Computed values

We ran DFT-r2SCAN on ordered In0.8Ga0.2N (P2_1, No. 4) and found that its electron mass in the lightest direction is 0.05 mₑ, its electron mass in the heaviest direction is 0.05 mₑ, its electrons' distance to the next band at their edge is 2.47 eV, its electrons' least distance to the next band, among the states near their edge is 2.31 eV, its distance from the electrons' edge to the other spin's is 0.00 eV and its hole mass in the lightest direction is 1.52 mₑ.